compound  symmetry  system  functional  result
rock-salt scandium monoselenide(1 0 0) slab  -  -  r²SCAN+rVV10  electron work function 3.16 eV
CsReRuP2  I-4m2  -  DFT (PBE)  E_f -0.39 eV atom⁻¹
MgGeTeO6  P-31c  -  HSE06 hybrid DFT  calculated band gap Eg 4.77 eV
Si–S–Si(O) dimer capped with H2N (left) and OCH3 (right) at −1% applied strain  -  -  Quantum ESPRESSO (PBE, equivalent core)  O 1s binding energy shift 0.47 eV; ΔEB(Si 2p) of the left atom 1.16 eV; Si 2p XPS shift of the right-hand atom 2.03 eV
LiBaRh  P63/mmc  -  DFT (PBE)  E_f -0.06 eV atom⁻¹
TiCoAs  Pnma  -  r2SCAN meta-GGA  average volume per atom 13.3 A^3/atom
CsYbP  P4/nmm  -  HSE06 hybrid DFT  calculated band gap Eg 1.28 eV
CsPt  P4/mmm  spin polarisation off  DFT (PBE)  average volume per atom 39.0 A^3/atom
TaSeS  R3m  -  r²SCAN+rVV10  E_f -1.07 eV atom⁻¹
BaAuSi(10-13) slab  P63/mmc  -  DFT (PBE)  E_surf 0.67 J m-2
La2RhCuAs2  P-6m2  -  DFT (PBEsol)  net spin moment 0.00 Bohr magnetons per atom
YbPt  Pm-3m  -  r²SCAN+rVV10  D_calc 15.30 g cm⁻³; decomposition energy (negative if stable) 17 meV/atom; cohesive energy of the solid 5.35 eV atom⁻¹; total DOS at the Fermi energy 2.20 per eV per atom
GaOBr (gallium oxide bromide)  Pmmn  -  r²SCAN+rVV10  average volume per atom 17.5 A^3/atom
ZnBeSe2  Pna21  -  r²SCAN+rVV10  D_calc 4.93 g cm⁻³; decomposition energy (negative if stable) 12 meV/atom; cohesive energy of the solid 3.62 eV atom⁻¹
CuCr2O7 (copper(II) dichromate)  C2  neutral O vacancy, at the O-rich extreme  r²SCAN+U  formation enthalpy 1.43 eV
Sc4Ni2Ga16H  I4mm  spin polarisation off  r2SCAN meta-GGA  D_calc 6.49 g cm⁻³; cohesive energy of the solid 3.61 eV atom⁻¹; total DOS at the Fermi energy 0.292 per eV per atom
TaIrTe4 (tantalum iridium tetratelluride)  Pmn21  -  r²SCAN+rVV10  average volume per atom 26.7 A^3/atom
MgWO4·2H2O  P21/c  -  r2SCAN meta-GGA  E_f -1.83 eV atom⁻¹
Li2WO4  I-42d  -  r2SCAN meta-GGA  EST (electron) 1.17 eV; self-trapped electron level depth 2.60 eV; energy level below the CBM of an electron self-trapped on W 2.60 eV
PbTh3Si4O16  Cm  -  r²SCAN+rVV10  E_f -3.21 eV atom⁻¹
LuFe2Si2  I4/mmm  -  r2SCAN meta-GGA  E_f -0.56 eV atom⁻¹
ZIF(Zn) with F at ligand site 2 and Cl at sites 4 and 5  -  -  Ours   (rVV10)  volumetric elastic modulus 7.06 GPa; DC dielectric constant 2.36; maximum diameter of a sphere that can be included 8.20 Å
MgGa2Te4  R-3m  -  vdW-DF3-opt2  E_f -0.42 eV atom⁻¹
HfO2: the (−111) surface of monoclinic HfO2 with 1 Cl, 1 O and 3 H added, structure 722e74  -  -  Ours   (PBEsol)  ΔE vs. initial structure -5.07 eV
As2O3 (diarsenic trioxide)  Pna21  -  DD-r²SCANH with spin-orbit coupling  DD-r²SCANH direct–fundamental gap difference Eg,dir − Eg 0.12 eV
Li3Ba4SiP2  Pm  -  r2SCAN meta-GGA  D_calc 3.41 g cm⁻³; cohesive energy of the solid 3.20 eV atom⁻¹
WTe2  P63/mmc  (0001) surface  HSE06, with the vacuum from r²SCAN+rVV10  ionisation energy calculated with HSE06 4.70 eV; HSE06 electron affinity of the most stable surface 3.72 eV
Ti2Ta2Hg2C3  P-3m1  -  r²SCAN+rVV10  average volume per atom 13.7 A^3/atom
hcp yttrium  -  -  DFT (PBE)  net spin moment 0.00 Bohr magnetons per atom
Rb2TiI6  Fm-3m  H at an interstitial site  the study of a defect (r²SCAN+rVV10, against HSE06's band edges)  ΔEf of the defect at midgap under optimal growth conditions for its formation 1.39 eV; formation energy of interstitial H⁺ with the Fermi level at the valence band maximum 0.53 eV
H–Ge1Si2–Cl film strained by +1% at an areal hole concentration of 1.65×10¹³ cm⁻²  -  -  VASP (PBE, rigid bands)  Stark shift of Eg 74 meV
Au2ZrBr6  C2/m  -  HSE06 hybrid DFT  calculated lowest direct bandgap 2.30 eV